LDA gives Zn3YCa2 [P4/mmm] a density of states within about 0.2 eV of the Fermi level of 0.741 states/eV per atom. GGA-PBEsol predicts that the (100) Ga2AgRhLa surface [P4/nmm] (4.3 Å film) has a density of states within about 0.2 eV of the Fermi level of 0.543 states/eV per atom. r²SCAN predicts that the (100) surface of Sn5Se5S [C2/m] (6.1 Å film) has a density of states within about 0.2 eV of the Fermi level of 0.459 states/eV per atom. r2SCAN+SOC gives the (110) PtTa surface [P4/mmm] (13.8 Å film) a density of states within about 0.2 eV of the Fermi level of 0.701 states/eV per atom. WC predicts that SnIn2Au6 [C2/m] has a density of states within about 0.2 eV of the Fermi level of 0.313 states/eV per atom. OFR2 predicts that NiMn3 [I4/mmm] (remark: doubtful) has a density of states within about 0.2 eV of the Fermi level of 1.086 states/eV per atom, a mean Fermi velocity of 2.799 10⁵ m/s, a spin polarisation near the Fermi level of 21.20 % and a largest spin moment on one atom of 2.086 μB. BLYP predicts that a slab cut parallel to the (110) plane of GaCuIrV (about 10 Å thick) has a density of states within about 0.2 eV of the Fermi level of 0.567 states/eV per atom, a spin polarisation near the Fermi level of -4.45 % and a largest spin moment on one atom of 1.428 μB. r2SCAN+rVV10 gives Sc4Pd2Al [R-3m] a density of states within about 0.2 eV of the Fermi level of 0.733 states/eV per atom. GGA-PBEsol gives the (11-20) In3AuCo surface [P3m1] (9.0 Å film) a density of states within about 0.2 eV of the Fermi level of 0.544 states/eV per atom. r²SCAN predicts that the (110) surface of Sc2NiAg [P4/mmm] (6.7 Å film) has a density of states within about 0.2 eV of the Fermi level of 0.725 states/eV per atom. r2SCAN+SOC predicts that the (11-20) surface of Zr2PbC [P63/mmc] (5.1 Å film) (remark: doubtful) has a density of states within about 0.2 eV of the Fermi level of 0.586 states/eV per atom. r2SCAN+SOC gives the (110) AgPtY2 surface [P4/mmm] (9.9 Å film) (remark: doubtful) a density of states within about 0.2 eV of the Fermi level of 0.720 states/eV per atom. GGA-PBEsol gives Al5CuMn4 [P4/mmm] a density of states within about 0.2 eV of the Fermi level of 0.497 states/eV per atom, a spin polarisation near the Fermi level of -31.87 %, a shear modulus (Hill average) of 82.88 GPa, a Young's modulus (Hill average) of 208.4 GPa, an elastic constant C11 of 287.6 GPa and an elastic constant C12 of 62.15 GPa. GGA-PBEsol gives the (101) Ga3VNb4 surface [I4/mcm] (6.7 Å film) a density of states within about 0.2 eV of the Fermi level of 0.860 states/eV per atom. GGA-PBEsol gives the (110) surface of BaIrIn2 [Cmcm] (8.2 Å film) a density of states within about 0.2 eV of the Fermi level of 0.773 states/eV per atom. rMS-RPBEl gives the (100) SnNbHf surface [I4/mmm] (8.0 Å film) a density of states within about 0.2 eV of the Fermi level of 1.193 states/eV per atom.